Simulation summary

clean C54-TiSi2(001) slab, surface Ti atom (bonded to 7 Si, and to O and C of the adsorbate; level with the adsorbate-free surface's top heavy atom; one of 2 alike) beside intact adsorbed dicobalt hexacarbonyl tert-butylacetylene, coverage 0.64 per nm²; PBEsol ΔSCF on r2SCAN+rVV10 geometries (remark: its lab check passed, but had no case like this; the thin slab distorts; the surface is metastable, as it has a lower form; partly dissociated, with a bond stretched by over 18%; its calibration, in a metal, may not carry over); core-level Ti 2p3/2 binding energy (from the Fermi level, calibrated to one measured line) 453.97 eV
rocksalt-structured ZnS with substitutional Mg at a cation fraction of 41.7%, stress-free, one quasi-random Zn28Mg20S48 cell; DFT (PBEsol) (remark: not checked against measurements); lattice constant a 5.091 Å
amorphous In-Ga-Zn-O (In:Ga:Zn = 2:1:3), Zn atom (bonded to 4 O; 3.23 Å from the defect) at interstitial H (charge +1; as a hydroxyl; nearest metals In at 2.5 Å, In at 2.7 Å, In at 2.8 Å, Zn at 2.9 Å and Zn at 3.1 Å); r2SCAN meta-GGA (remark: such values missed their lab check; a learned potential made the glass); quadrupole coupling C_Q of ⁶⁷Zn 26.6 MHz; field-gradient asymmetry η 0.55
a-Al2O3 on (-201)-oriented β-Ga2O3, O atom (bonded to 2 Al at 1.85 to 1.93 Å and 2 Ga at 2.09 to 2.23 Å; 2.7 Å from the defect's centre; 1.2 Å into the amorphous Al2O3 from the interface) at interstitial H (charge +1; 0.1 Å into the amorphous Al2O3 from the interface) in a stack; PBEsol ΔSCF on HSE06 geometries (remark: atoms' shifts narrowly missed their lab check; one small model of the interface; the glass has partly ordered); core-level O 1s binding-energy shift (relative to the same atom without the defect) 0.62 eV; initial-state part of the O 1s shift (relative to the same atom without the defect) 0.69 eV; final-state (screening) part of the O 1s shift (relative to the same atom without the defect) -0.07 eV
α-cristobalite SiO2(101) with 4.9 single silanols per nm², reaction La-O-H* + AlMe3 → La-O-AlMe2* + CH4 (next cycle's ligand exchange; following O-H* + LaCp3 → O-La(C5H5)2* + CpH and then O-La(C5H5)2* + H2O → O-La(C5H5)(OH)* + CpH and then O-La(C5H5)(OH)* + H2O → O-La(OH)2* + CpH; the grafted La is bonded to two O and two OH of the surface), 1.63 nm² cell; HSE06-D3(BJ)//r2SCAN+rVV10 (remark: not checked against measurements; the starting surface has a lower form); adsorption energy before reaction (negative if bound) -1.98 eV; reaction energy (from the separated reactants to the separated products) -1.86 eV; reaction energy (from the separated reactants to the separated products, at the best site found) -2.05 eV; reaction energy (from the separated reactants to the adsorbed products, before desorption) -1.99 eV; desorption energy of the gaseous product 0.13 eV
Si(110), with one H on each top Si atom, etch step H2O2(g) → H2O (near the surface, with no covalent bond to it) + O (on the site's own Si and its neighbour Si), with the surface's Si-Si (the named bond) parted (the first reaction of H2O2 near the Si-Si chain bond of (*Si)(*SiH)2Si(OH)), 1.25 nm² cell; transition-state theory on RPBE//r2SCAN+rVV10 (remark: r2SCAN+rVV10 missed its lab check on barriers; a structure isn't fully relaxed; another bond may react more easily); log10 of the rate of crossing the barrier in s⁻¹ (from the gas at 1 Torr, per free site, 25 °C) -11.4; log10 of the rate of crossing the barrier in s⁻¹ (from the gas at 1 Torr, per free site, 250 °C) -5.4; log10 of the rate of crossing the barrier in s⁻¹ (from the gas at 1 Torr, per free site, 600 °C) -2.0
amorphous ternary oxide containing indium and zinc in a mole ratio of 5 to 1, O atom (bonded to 3 In; to 4 In without the defect; 1.37 Å from the defect) at interstitial H (charge -1; as a hydroxyl; nearest metals Zn at 2.4 Å, In at 2.6 Å, In at 2.6 Å, In at 2.7 Å and In at 2.9 Å); LAK on r2SCAN geometries (remark: such values missed their lab check; a learned potential made the glass; metals trap two of the electrons, and in HSE06 such forms are almost never as stable as charge +1; includes a lasting rearrangement of the glass); quadrupole coupling C_Q of ¹⁷O 3.33 MHz
Au(111) clean surface, reaction NH3 → NH2* + H* (dissociative adsorption), 1.16 nm² cell; r2SCAN+rVV10; zero-point correction to the activation barrier (from the adsorbed state) -0.25 eV; zero-point correction to the transition-state energy (relative to the separated reactants) -0.16 eV; zero-point correction to the adsorption energy before reaction 0.09 eV; zero-point correction to the reaction energy (from the separated reactants to the product) -0.14 eV
S-on-O substitution near the interface between an amorphous HfO2 overlayer and a MoS2 monolayer, 1.4 Å into the amorphous HfO2 from interface 2, at a site bonded to 3 Hf; r2SCAN+rVV10 (remark: one site in one model; a nearby site is lower; a lower state of another sort isn't counted; includes a wider rearrangement of the stack; the same calculation in HSE06 missed its lab check); effective correlation energy U (charge +2) 2.07 eV
Σ3 (110) twist grain boundary in bcc Mo, pulled along its normal at 0 K with the lateral lattice held, 39-site bicrystal 2.7 Å across at its narrowest with boundaries 15 Å apart, 450 eV cutoff, strain counted from the clean bicrystal's length, tension positive; r2SCAN meta-GGA; normal stress (at 0% strain) 0.0 GPa; normal stress (at 3% strain) 11.7 GPa; normal stress (at 6% strain) 21.3 GPa; normal stress (at 9% strain) 28.4 GPa; normal stress (at 12% strain) 33.8 GPa; normal stress (at 15% strain) 37.8 GPa
freestanding ZrO2 membrane with (101) faces and 6 cation layers, derived from the tetragonal P42/nmc polymorph, indexed on a 3.6 × 3.6 × 5.2 Å cell, with 2 H2O taken up on each face, doped with 1 La for Zr and 1 interstitial H per 45 Å² cell, dopants in the outermost cation layer; r2SCAN+rVV10 (remark: not checked against measurements; includes a lasting rearrangement of the host); mean change on doping in the bond vectors of cation layer 1 (counted from the face near the dopants) 0.39 Å; mean change on doping in the bond vectors of cation layer 2 (counted from the face near the dopants) 0.13 Å; mean change on doping in the bond vectors of cation layer 3 (counted from the face near the dopants) 0.05 Å; mean change on doping in the bond vectors of cation layer 4 (counted from the face near the dopants) 0.02 Å; mean change on doping in the bond vectors of cation layer 5 (counted from the face near the dopants) 0.01 Å; mean change on doping in the bond vectors of cation layer 6 (counted from the face near the dopants) 0.01 Å
Cu(iPr-amd) adsorbed on Al/Cu-terminated θ-CuAl2(101), iPr-amd: N,N'-diisopropylacetamidinate; detailed balance with unit sticking on rev-vdW-DF2 (remark: this method missed its lab check on binding energies); log10 of the desorption rate constant in s⁻¹ (200 °C) -26.4; log10 of the desorption rate constant in s⁻¹ (300 °C) -18.3; log10 of the desorption rate constant in s⁻¹ (400 °C) -12.6
amorphous HfO2 surface carrying 6.7 × 10¹⁴ OH/cm², band of the O-H stretch of hydrogen-bonded OH bonded to two Hf (the higher in wavenumber of 2 such; one mode per cell) at the reacting site after the step O-HfCl3* + H2O → O-HfCl2(OH)* + HCl (earlier: HfCl4 binds at O-H and loses Cl as HCl), 1.2 nm² cell; r2SCAN+rVV10 (remark: such values missed their lab check in r2SCAN+rVV10; one small patch, and a learned potential made the glass; the product may have lower forms); harmonic wavenumber 3601 cm-1; harmonic wavenumber with D in place of H 2621 cm-1
β-silicon nitride, Tc_Si defect, net spin 2 μB at charge -3 and 3 μB at charge -4, in a metastable form at charge -3; r2SCAN meta-GGA (remark: one charge is never the lowest (negative U); an unsure charge correction); mass-weighted displacement ΔQ between the charge states (-3/-4) 4.37 amu^½ Å; largest displacement of an atom between the charge states (-3/-4) 0.69 Å
wurtzite GaN in P63mc, As on N's site next to Be on Ga's site, charge 0, Cs symmetry, local vibrational mode: the 2nd highest of 2, in a phonon gap; PBEsol at r2SCAN's lattice (remark: its lab check passed, but had no case like this); harmonic wavenumber 401 cm-1
a single Co adatom on Ru(0001) under 1.5% of biaxial compression; RPBE (remark: the same calculation in r2SCAN+rVV10 missed its lab check on metal adatoms); adsorption energy from the free atom (negative if bound) -3.481 eV